Simulation summary

α-cristobalite SiO2(101) slab bearing 4.9 single silanols (≡Si-OH) per square nanometer of surface, band of the bend of OH bonded to Si (the lower in wavenumber of 2 such; 3 modes per cell) at the reacting site after the step O-H* + SiPh(OMe)3 → O-SiPh(OMe)2* + MeOH, 1.6 nm² cell | rev-vdW-DF2 (remark: not checked against measurements; the product may have lower forms) | infrared band strength per cell for out-of-plane polarisation: 160 km/mol
(2×1) Si(001) with H termination everywhere else, band of the antisymmetric Si-H stretch of SiH2 bonded to two Si (one mode per cell) at the reacting site after the step Si2H6(g) → Si2H5* + H* (at the two atoms of one dimer (bare Si and bare Si)), 2.4 nm² cell | r2SCAN+rVV10 (remark: not checked against measurements; this method's intensities are noisy on Si and Ge, and weak ones by twofold or more; the product may have lower forms) | infrared band strength per cell for out-of-plane polarisation: 15 km/mol
(0001) surface of β-Si3N4 bearing 6.0 NH2 and 6.0 NH per square nanometer, band of the rock of CH3 bonded to N (the 3rd highest in wavenumber of 4 such; one mode per cell) at the reacting site after the step N-H* + SiMe2(NMe2)2 → N-SiMe2(NMe2)* + HNMe2, 1.5 nm² cell | rev-vdW-DF2 (remark: not checked against measurements; the product may have lower forms) | infrared band strength per cell for out-of-plane polarisation: 0.0 km/mol
hydroxylated α-Al2O3(0001) (15.3 bridging OH/nm²), band of the O-C stretch of CH3 bonded to O (the lower in wavenumber of 2 such; 2 modes per cell) at the reacting site after the step O-H* + Hf(OMe)4 → O-Hf(OMe)3* + MeOH, 1.4 nm² cell | r2SCAN+rVV10 (remark: not checked against measurements; the product may have lower forms) | infrared band strength per cell for out-of-plane polarisation: 68 km/mol